Crystal, System, Theory, Remark, ¹¹⁵In quadrupolar coupling constant C_Q [MHz], Quadrupolar asymmetry
underdense amorphous InGaZnO₄ of density 5.24 g/cm³, "In atom (bonded to 5 O at 2.06 to 2.24 Å), pristine, quenched model 7", r²SCAN, "such values missed their lab check, which had only other elements; a learned potential made the glass", 236, 0.62